Calculated properties

1. diamond cubic Si (Fd3̄m), vanadium interstitial defect paired with substitutional Au, total spin moment of 2 μB in the 0 charge state and 3 μB in the -1 charge state: HISS (remark: such values missed their lab check) relaxation energy (charge 0, from the geometry of charge -1) 0.14 eV, Huang Rhys factor (charge 0, from the geometry of charge -1) 7.3, effective phonon energy (charge 0, along the 0/-1 configuration coordinate) 20 meV, relaxation energy (charge -1, from the geometry of charge 0) 0.14 eV, Huang Rhys factor (charge -1, from the geometry of charge 0) 6.9, effective phonon energy (charge -1, along the 0/-1 configuration coordinate) 21 meV
2. 4H-SiC, Hᵢ-O_C complex, quasi-cubic (k) C site, total magnetic moment 1 μB for q = 0 and 0 μB for q = -1, metastable configuration for q = 0: HISS (remark: such values missed their lab check) relaxation energy (charge 0, from the geometry of charge -1) 1.76 eV
3. α-quartz SiO₂, V_O-F_O complex, spin-polarized, total moment 0 μB at charge state +3 and 1 μB at charge state +2, not the lowest-energy structure but a metastable one at charge state +2: hybrid DFT (HSE06) (remark: one charge is never the lowest (negative U); the pair isn't bound at some charges; an unsure charge correction; from an extrapolated curve; such values missed their lab check) relaxation energy (charge +2, from the geometry of charge +3) 3.79 eV